{"formula": "interstitial C in the subsurface region of the Si-terminated C49 TiSi2(021) surface", "case": "axes a < c < b, 1.2 C atoms/nm², most stable site up to 2.37 Å deep", "xc": "rev-vdW-DF2", "remark": "the real surface would probably be partly covered by its own adatoms", "height of the carbon atom over the uppermost atoms of the pristine surface [Å]": -0.88, "C–Si NN distance [Å]": 1.91, "C–Ti NN distance [Å]": 2.01, "Bader effective charge of C [e]": -2.26}